[HISS] rhombohedral PSe2Ti2 (No. 166): theoretical band gap = 0.00 eV